First-principles data

Within rev-vdW-DF2, N in place of one Ta atom 3.7 Å below the N-terminated ε-TaN(10-11) surface (optimized geometry has N off its nominal site) (remark: metastable, as a structure with a displaced host atom lies over 1 eV lower) is found to have a distance from N to the nearest Ta of 1.97 Å.

Within r2SCAN+rVV10//rev-vdW-DF2, the reaction Rh(EtCp)(cod)* → Rh(cyclo[C(CHCH3)CHCHCHCH])(cod)* + H* on Rh(111) precovered with 5.7 NH per nm² (1.57 nm² cell, cod: 1,5-cyclooctadiene) (remark: the same calculation in rev-vdW-DF2 missed its lab check on clean surfaces' barriers; the slab's lower magnetic state isn't used) is found to have an activation barrier from the adsorbed reactant of 0.99 eV.

Within r2SCAN on HSE06 geometries, a substitutional Y impurity in Ge (spin-1/2 defect with charge 0, symmetry close to C3v, in the experimental host lattice) (remark: this charge is never the stable one; probably depends on the cell's size; sensitive to the k-mesh) is found to have a net spin on all the Ge atoms of 0.99 electrons and a net spin on all the Y atoms of 0.01 electrons.

A Ga atom (bonded to 5 O; to 4 O without the defect; 3.43 Å from the defect) at interstitial H (charge -1; as a hydroxyl; nearest metals Zn at 2.4 Å, Zn at 2.5 Å, Ga at 2.6 Å, Zn at 2.7 Å and Ga at 2.9 Å) in amorphous oxide of Ga and Zn in the atomic ratio 1:1 was studied in r²SCAN (remark: not checked against measurements; a learned potential made the glass; metals trap two of the electrons; without the cell's charged background, about 0.2 eV higher per unit of positive charge; with the core hole its sign may differ), where its initial-state Ga 1s binding-energy shift (relative to its element's mean in the defect-free film) equals -0.02 eV and its initial-state Ga 1s binding-energy shift (relative to the same atom without the defect) equals -0.13 eV.

the elementary step Co(PF₃)* + * → Co* + PF₃* on CoSi₂(110) (Co/Si termination) was studied in rev-vdW-DF2 (remark: this method missed its lab check), where its activation barrier from the adsorbed reactant equals 0.79 eV.

A Cl atom (bonded to W) of intact adsorbed WCl5 on bare NiSi(010), in the setting Pnma, whose b is the shortest axis (coverage 0.89 per nm²) was studied in r2SCAN ΔSCF on r2SCAN+rVV10 geometries (remark: its lab check passed, but had no case like this; the thin slab distorts; the surface is metastable, as it has a lower form; at best metastable, as a reacted form is lower; a charge-transfer final state, so the main line may lie higher), where its core-level Cl 2p3/2 binding energy (from the Fermi level, calibrated to one measured line) equals 197.81 eV.

Si₃Ge (P-4m2) doped with titanium to 7.5×10²⁰ cm⁻³ (6.25% of the germanium sites) (periodically doped ordered alloy, neutral impurities, r2SCAN cell parameters from before doping, excluding SOC) was studied in HSE06 on r2SCAN geometries (remark: this method missed its lab check), where its calculated change in the band gap on doping (between the host-like band edges) equals 0.048 eV.

Within binary-encounter-Bethe (BEB) theory on Hartree-Fock orbitals with an ωB97M-V threshold, gaseous CoH (name: cobalt monohydride) (remark: not checked against measurements; Hartree-Fock's electronic state differs from DFT's, so it's rougher) is found to have a total electron-impact ionization cross section at 10 eV of 0.556 Å², a total electron-impact ionization cross section at 12 eV of 1.08 Å², a total electron-impact ionization cross section at 15 eV of 1.80 Å², a total electron-impact ionization cross section at 20 eV of 2.73 Å², a total electron-impact ionization cross section at 30 eV of 3.82 Å² and a total electron-impact ionization cross section at 50 eV of 4.45 Å².